Simulation summary

According to RPBE on r2SCAN geometries, Ga on Hf's site at the I2 stacking fault on (0001) in Hf (space group P6₃/mmc) (remark: not checked against measurements) has an E_seg at the site nearest the fault plane, negative for binding of -0.265 eV.
According to HSE06 on r2SCAN geometries, O on Ge's site at the coherent twin boundary on (111) in Ge (space group Fd-3m) (q = 0) (remark: not checked against measurements) has an E_seg at the site nearest the fault plane, negative for binding of -0.029 eV and a ΔE_seg (most favorable site near the fault, negative = segregation favored) of -0.077 eV.
According to PBEsol on rescaled r2SCAN geometries (VASP), Au on Ag's site at the coherent twin boundary on (111) in Ag (space group Fm-3m) (remark: not checked against measurements) has an E_seg at the site nearest the fault plane, negative for binding of 0.004 eV and a ΔE_seg (most favorable site near the fault, negative = segregation favored) of 0.001 eV.
According to rev-vdW-DF2, one Pd atom filling a single Ni vacancy 1.4 Å beneath the Al-terminated (100) facet of NiAl (remark: this method missed its lab check on pure metals) has an energy change on moving the impurity to this site from an equivalent site 4.3 Å below the surface of -0.02 eV.
At the BEEF-vdW on rescaled rev-vdW-DF2 geometries level, a single I-for-Ni substitution 3.3 Å under the mixed Ni–Si termination of NiSi(010) (axes chosen so that b < a < c) (remark: the same calculation in rev-vdW-DF2 missed its lab check on pure metals; metastable, as a structure with a displaced host atom lies over 1 eV lower; reference state: metastable, as a structure with a displaced host atom lies lower) shows an energy change on moving the impurity to this site from an equivalent site 5.0 Å below the surface of -0.31 eV.
At the rev-vdW-DF2 level, Sc in place of one Rh atom 4.0 Å below the Rh(110) surface (remark: this method missed its lab check on pure metals; reference state: run without spin, though it may be magnetic) shows an energy change on moving the impurity to this site from an equivalent site 5.2 Å below the surface of -0.12 eV.
At the RPBE on rescaled rev-vdW-DF2 geometries level, one In atom replacing an N atom in the topmost plane of the TiN(100) surface (indium relaxes away from the ideal site) (remark: the same calculation in rev-vdW-DF2 missed its lab check on pure metals; run without spin, though it may be magnetic; reference state: run without spin, though it may be magnetic) shows an energy change on moving the impurity to this site from an equivalent site 4.3 Å below the surface of -8.09 eV.
At the RPBE on rescaled r2SCAN geometries (VASP) level, Ca on Au's site at the coherent twin boundary on (111) in Au (space group Fm-3m) (remark: not checked against measurements) shows an E_seg at the site nearest the fault plane, negative for binding of -0.026 eV and a ΔE_seg (most favorable site near the fault, negative = segregation favored) of -0.023 eV.